Calculated properties

r2SCAN+U run on SrMn2O3 (strontium manganese oxide) (space group Immm, #71) finished: fully quasiharmonic direction-averaged coefficient of linear thermal expansion at room temperature (r²SCAN+U) = 14.9 ×10⁻⁶ K⁻¹, r²SCAN+U fraction of the positive part of CTE(300 K) compensated by modes with γi < 0 = 0.00 %
r2SCAN+rVV10 run on VWReSe3S3 (space group P6_3, #173) finished: E_f = -0.8 eV per atom
r2SCAN meta-GGA run on LiAgIn2Se4 (lithium silver indium selenide) (space group I-4, #82) finished: calculated E_gap = 1.3 eV
r2SCAN+U run on Cu2TiTa3O11 (copper titanium tantalum oxide) (space group Cc, #9) (remark: the magnetic order is undecided) finished: maximum magnetic moment on an individual atom = 0.62 Bohr magnetons, magnetization = 0.06 T, lowest energy among non-FM spin configurations, referenced to FM = 0.0 meV per magnetic atom
GGA-PBEsol run on CaInSn intermetallic (space group P6_3/mmc, #194) finished: theoretical density = 5.47 g/cm^3, energy relative to the most stable decomposition products = 30 meV per atom, DOS(EF) = 0.16 per eV per atom
G0W0 with spin-orbit coupling run on KLaCd2Te2S2 (space group P-3m1, #164) finished: calculated E_gap = 2.6 eV
Meep, on r2SCAN+U with the gap of HSE06 run on NiPt3O6 (nickel platinum oxide) (space group Pbam, #55) finished: extinction ratio of the wire grid at 365 nm = 22.6 dB, wire grid polarizer transmission (365 nm) = 69 %
HSE06 hybrid DFT run on CaLa2Ga4As4O2 (space group P-3m1, #164) finished: calculated Eg^dir = 1.10 eV, theoretical density = 5.45 g/cm^3, energy relative to the most stable decomposition products = -22 meV per atom
HSE06 hybrid DFT run on TiP2O7 (space group P2_1/c, #14) finished: calculated Eg^dir = 4.78 eV
r2SCAN meta-GGA run on LiMgO (lithium magnesium oxide) (space group P-3m1, #164) finished: lowest of the three principal plasma energies = 2.44 eV, intermediate principal plasma energy normalized to the largest = 1, fraction of incident solar radiation absorbed by a flat surface = 37 %, visible light transmittance of a film 10 nm thick = 69 %, −ε′/ε″ (633 nm) = 0.08, reflectance R at λ = 633 nm = 68 %
r2SCAN meta-GGA run on VO(PO4) (space group P4/nmm, #129) finished: incompressibility = 63 GPa
r2SCAN meta-GGA run on Co2Al9 (space group P21/c), (10-2) surface, no spin finished: work function = 4.1 eV